Al2O6Te [P42/mnm, tetragonal] was studied in DFT-HSE06, where its computed Eg^dir equals 4.41 eV, its ρ equals 5.35 g/cm^3 and its formation energy ΔEcp relative to the most competing phases equals -124 meV atom⁻¹.
Within DFT-r2SCAN, an Al3Fe2(100) slab [C2/m, monoclinic] is found to have a WF of 4.14 eV.
Experimentally, K2O3Si (phase not stated) has a formation enthalpy of -357.1 kcal/mol (single crystal, 298 K). K2O3Si [Cmcm, orthorhombic] (spin-restricted) was studied in DFT-r2SCAN, where its enthalpy of formation equals -2.52 eV per atom.
BiSeS [Cmc21] was studied in DFT-HSE06, where its computed E_gap equals 1.45 eV.
a N4Sc5(0001) slab [R-3m, rhombohedral] was studied in r2SCAN+rVV10, where its WF equals 4.81 eV.
Measurements on MoPt (phase not stated) find a density of 15.7 g/cm³ (approximate). MoPt [Pmma, orthorhombic] was studied in DFT-r2SCAN, where its ρ equals 15.97 g/cm^3, its formation energy ΔEcp relative to the most competing phases equals -58 meV atom⁻¹, its atomization energy per atom equals 5.98 eV per atom and its electronic DOS g(EF) equals 0.69 per eV per atom.
Within DFT-r2SCAN, stillwellite-type BBaO5P is found to have a modulus of elasticity in shear of 47 GPa and a Young modulus of 119 GPa.
HfO6Sn2 [P42/mnm, tetragonal] was studied in DFT-HSE06, where its volume equals 12.2 Å^3/atom.